When orthorhombic LiCd<sub>2</sub>GaSe<sub>2</sub>S<sub>2</sub> in #42 is calculated with r²SCAN, the bulk modulus is 48 GPa.
When cubic MgPtPdGe (110) in #216 (6.6 Å film) is calculated with MS-B86bl, the electron work function is 4.31 eV.
We ran HSE on rhombohedral Ba<sub>2</sub>PdAu<sub>6</sub>Si (10-10) in #166 (7.6 Å film) (remark: doubtful: it includes the strain energy of another functional's geometry) and found that its surface energy is 0.67 J m-2.
When a neutral O vacancy (site 2 of 2) in La3LuO6 in R-3 (40-atom cell) is calculated with HSE, the average outward relaxation of the first-neighbor shell around the defect is 0.061 Å and the max. displacement of host atoms is 0.077 Å.
We ran HISS on a (010)-cut slab of Cu<sub>5</sub>Sb (about 8 Å thick, with Pb for the outermost Sb) (remark: doubtful) and found that its D(E) averaged from about 0.2 eV below to about 0.2 eV above E<sub>F</sub> is 0.226 states/eV per atom.
We ran r2SCAN+rVV10 on monoclinic CuIrRu<sub>8</sub>Ni<sub>6</sub> in #12 and found that its D(E) averaged from about 0.4 eV below to about 0.4 eV above E<sub>F</sub> is 1.244 states/eV per atom and its mixing enthalpy with respect to P2/m CuRu<sub>4</sub>Ni<sub>3</sub> and P2/m IrRu<sub>4</sub>Ni<sub>3</sub> is 3.322 meV atom⁻¹.
We ran HISS on monoclinic BaSbAs (010) in #11 (4.3 Å film) and found that its D(E) averaged from about 0.2 eV below to about 0.2 eV above E<sub>F</sub> is 0.929 states/eV per atom.
We ran r²SCAN on a neutral Pd vacancy (12-fold site) in tetragonal TaPd<sub>5</sub>Al in #123 (28-atom cell) and found that its average outward relaxation of the first-neighbor shell around the defect is -0.045 Å and its max. displacement of host atoms is 0.063 Å.
When a Zr-for-Ca substitution (site 2 of 3) in breyite (CaSiO<sub>3</sub>) (1 in 6) is calculated with r²SCAN (remark: doubtful: the result may have an error that comes from the set-up or the analysis), the average distance from the impurity site to the 8 nearest atoms is 2.512 Å.
When tetragonal V<sub>5</sub>Mo<sub>3</sub> in #123 is calculated with MACE-MPA-0 (machine-learned potential) (remark: without LO-TO splitting), the highest phonon wavenumber at q = 0 (without LO–TO splitting) is 296 cm^-1.
We ran HSE on cubic VAl<sub>12</sub> (001) in #204 (7.5 Å film) and found that its magnetization M is 0.13 μ_B/atom.
When Au substituting for Cu in Cu2SnTe3 in Cm (1 in 10) is calculated with r2SCAN+SOC, the D(E) averaged from about 0.4 eV below to about 0.4 eV above E<sub>F</sub> is 0.179 states/eV per atom.
When a neutral Ca vacancy in tetragonal Ca<sub>2</sub>Sc<sub>2</sub>Sb<sub>2</sub>P in #139 (35-atom cell) is calculated with HSEsol, the D(E) averaged from about 0.4 eV below to about 0.4 eV above E<sub>F</sub> is 0.360 states/eV per atom.
When a neutral Zn-on-Ta antisite in TaPdZn2 in P4/mmm (32-atom cell) is calculated with HISS, the D(E) averaged from about 0.4 eV below to about 0.4 eV above E<sub>F</sub> is 0.367 states/eV per atom.
We ran HISS on the (001) surface of OsSi2 in Cmce (10.3 Å film) (remark: doubtful: it includes the strain energy of another functional's geometry) and found that its surface energy is 2.55 J m-2.
When a (010)-cut slab of ScHfAu<sub>4</sub> (about 9 Å thick ({100} on the underlying tetragonal axes), with Hg for the outermost Au) is calculated with HSE, the electron work function is 3.97 eV.